{"compound": "Ge9Si5", "space_group": "Cm", "system": "Al substituting for Ge (site 2 of 9), 1 in 27", "method": "r²SCAN", "substitution energy [eV]": 0.34}
{"compound": "ordered In0.5Ga0.5S0.5Te0.5", "space_group": "P-6m2", "system": "iodine-for-tellurium substitution (I_Te), on 1 of 8 sublattice sites", "method": "r2SCAN+D3(BJ)-ATM", "remark": "doubtful", "substitution energy [eV]": 0.30}
{"compound": "Pt4Ni2GeSi2", "space_group": "Pm", "system": "indium-for-silicon substitution (In_Si) (site 2 of 2), on 1 of 8 sublattice sites", "method": "PBEsol", "substitution energy [eV]": 2.05}
{"compound": "InGaZnO4", "space_group": "R3m", "system": "rhenium-for-gallium substitution (Re_Ga), on 1 of 4 sublattice sites", "method": "HSE06", "remark": "doubtful: it includes the strain energy of another functional's geometry", "substitution energy [eV]": 4.29}
{"compound": "TiAl3-type Pd3In", "system": "lead-for-palladium substitution (Pb_Pd) (site 2 of 2), on 1 of 24 sublattice sites", "method": "r²SCAN", "remark": "doubtful", "substitution energy [eV]": 1.12}
{"compound": "NbSn4S8Se2", "space_group": "P-3m1", "system": "antimony-for-tin substitution (Sb_Sn) (next to 3 S and 3 Se), on 1 of 16 sublattice sites", "method": "PET-OMat-S (machine-learned potential)", "remark": "doubtful: it includes the strain energy of another functional's geometry", "substitution energy [eV]": 0.76}
{"compound": "HfGeO4", "space_group": "P4/nbm", "system": "Sc substituting for Hf, 1 in 8", "method": "PET-OMat-S (machine-learned potential)", "substitution energy [eV]": 2.05}
{"compound": "A15 Mo3Al", "space_group": "Pm-3n", "system": "Ag substituting for Mo, 1 in 24", "method": "PET-OMat-S (machine-learned potential)", "substitution energy [eV]": 2.32}
{"compound": "ordered Ga0.25Al0.75P0.5Sb0.5", "space_group": "Cm", "system": "germanium-for-phosphorus substitution (Ge_P) (next to 2 Al and 2 Ga), on 1 of 12 sublattice sites", "method": "HSE06", "remark": "doubtful: it includes the strain energy of another functional's geometry", "substitution energy [eV]": 1.83}
{"compound": "AgCdInSe3", "space_group": "Cm", "system": "aluminum-for-cadmium substitution (Al_Cd), on 1 of 6 sublattice sites", "method": "PBEsol", "remark": "doubtful", "substitution energy [eV]": -0.14}
{"compound": "ZrIn6", "space_group": "Fm-3m", "system": "Mg substituting for In, 1 in 24", "method": "r2SCAN+SOC", "remark": "doubtful: it includes the strain energy of another functional's geometry", "substitution energy [eV]": -0.38}
{"compound": "La5SnTe4", "space_group": "I4/m", "system": "Lu substituting for La (next to 1 Sn and 5 Te), 1 in 15", "method": "MACE-MPA-0 (machine-learned potential)", "substitution energy [eV]": 1.01}
{"compound": "SrHfIr2Al", "space_group": "I-4m2", "system": "tantalum-for-hafnium substitution (Ta_Hf), on 1 of 5 sublattice sites", "method": "MS1", "remark": "doubtful: it includes the strain energy of another functional's geometry", "substitution energy [eV]": 0.65}
{"compound": "Sc4AsS4", "space_group": "I4/m", "system": "gallium-for-arsenic substitution (Ga_As), on 1 of 4 sublattice sites", "method": "PET-MAD-S 1.6 (machine-learned potential)", "substitution energy [eV]": 2.53}
{"compound": "PtSe2", "space_group": "R-3m", "system": "tungsten-for-platinum substitution (W_Pt), on 1 of 8 sublattice sites", "method": "r2SCAN+rVV10", "remark": "doubtful: a missing or small moment may come from starting with too little spin, or none", "substitution energy [eV]": 1.46}
{"compound": "SnSb2Te4", "space_group": "R-3m", "system": "germanium-for-tellurium substitution (Ge_Te) (3-fold site), on 1 of 16 sublattice sites", "method": "PET-OMat-S (machine-learned potential)", "remark": "doubtful: it includes the strain energy of another functional's geometry", "substitution energy [eV]": 1.04}
{"compound": "NaH3N2C2O3", "space_group": "P21/m", "system": "P substituting for O (site 1 of 3), 1 in 12", "method": "SevenNet-l3i5+D3(BJ) (machine-learned potential)", "substitution energy [eV]": 3.32}
{"compound": "beta-GaSe", "system": "iron-for-selenium substitution (Fe_Se), on 1 of 16 sublattice sites", "method": "rVV10", "remark": "doubtful", "substitution energy [eV]": 3.82}
{"compound": "NbW3S3Se5", "space_group": "Pm", "system": "phosphorus-for-sulfur substitution (P_S) (site 2 of 3), on 1 of 6 sublattice sites", "method": "r2SCAN+rVV10", "substitution energy [eV]": 1.84}
{"compound": "TaW3S2Se6", "space_group": "Pm", "system": "I substituting for Se (site 5 of 6), 1 in 12", "method": "HSE06+D3(BJ)", "substitution energy [eV]": 1.21}
{"compound": "Zr2NiZn3", "space_group": "P63/mmc", "system": "Ta substituting for Zr, 1 in 12", "method": "r2SCAN+SOC", "substitution energy [eV]": 0.90}
{"compound": "NbS3-I", "space_group": "P-1", "system": "chromium-for-niobium substitution (Cr_Nb) (site 1 of 2), on 1 of 8 sublattice sites", "method": "r²SCAN", "remark": "doubtful: it includes the strain energy of another functional's geometry", "substitution energy [eV]": 1.58}
{"compound": "HfGa2-type TiAl2", "system": "silver-for-titanium substitution (Ag_Ti), on 1 of 8 sublattice sites", "method": "PET-OMat-S (machine-learned potential)", "substitution energy [eV]": 1.58}
{"compound": "PtNi7Ge5Si3", "space_group": "Pm", "system": "copper-for-nickel substitution (Cu_Ni) (site 2 of 7), on 1 of 14 sublattice sites", "method": "optB88-vdW", "remark": "doubtful: it includes the strain energy of another functional's geometry", "substitution energy [eV]": 1.01}
{"compound": "Au3NbTe4", "space_group": "P-43m", "system": "bismuth-for-tellurium substitution (Bi_Te), on 1 of 16 sublattice sites", "method": "r2SCAN-L", "remark": "doubtful: it includes the strain energy of another functional's geometry", "substitution energy [eV]": 1.10}
{"compound": "Ni3V2O8", "space_group": "Cmce", "system": "bismuth-for-nickel substitution (Bi_Ni) (site 1 of 2), on 1 of 6 sublattice sites", "method": "r²SCAN", "substitution energy [eV]": 2.15}
{"compound": "Ca2Pt3Sn", "space_group": "R-3m", "system": "Au substituting for Pt, 1 in 12", "method": "r²SCAN", "substitution energy [eV]": 0.71}
{"compound": "MgZn2S3", "space_group": "P31m", "system": "arsenic-for-sulfur substitution (As_S) (next to 4 Zn), on 1 of 18 sublattice sites", "method": "PBEsol", "substitution energy [eV]": 2.61}
{"compound": "TaNbRu5Co", "space_group": "P4/mmm", "system": "platinum-for-cobalt substitution (Pt_Co), on 1 of 4 sublattice sites", "method": "PBEsol", "substitution energy [eV]": -0.97}
{"compound": "Nb2GaC MAX phase", "system": "arsenic-for-gallium substitution (As_Ga), on 1 of 8 sublattice sites", "method": "AM05", "remark": "doubtful: it includes the strain energy of another functional's geometry", "substitution energy [eV]": 0.03}
{"compound": "zinc-blende CdS", "system": "calcium-for-cadmium substitution (Ca_Cd), on 1 of 16 sublattice sites", "method": "PBEsol", "substitution energy [eV]": -2.40}
{"compound": "CuHf2Bi3", "space_group": "P-4m2", "system": "palladium-for-copper substitution (Pd_Cu), on 1 of 4 sublattice sites", "method": "HSE06", "remark": "doubtful: it includes the strain energy of another functional's geometry", "substitution energy [eV]": -1.02}